First-principles data

With PBEsol, we obtain for orthorhombic Cs$_2$AgInBr$_3$Cl$_3$ in Fmm2 (remark: doubtful: the cell and its end members may not have kept one structure) a ΔH$_{mix}$ relative to Cs$_2$AgInCl$_6$ (Fm$\bar{3}$m) and Cs$_2$AgInBr$_6$ (Fm$\bar{3}$m) of 5.548 meV atom⁻¹.